Calculated properties

Formula  Case  Functional  Remark  Core-level Ru 3d5/2 binding energy (from the Fermi level, calibrated to one measured line) [eV]  Core-level Ru 3d5/2 binding-energy shift (relative to the substrate's own line) [eV]
Ru(0001), with a quarter layer of O in hcp hollows (2×2)  surface Ru atom (bonded to 9 Ru, and to C of the adsorbate; 1.2 Å below the adsorbate-free surface's top heavy atom; one of 3 alike) beside reacted hexafluorobutadiene (split into F (on Ru) and C4F5 (on O and Ru)), coverage 0.99 per nm²  PBEsol ΔSCF on r2SCAN+rVV10 geometries  its lab check passed, but had no case like this; other products may be lower  279.85  -0.14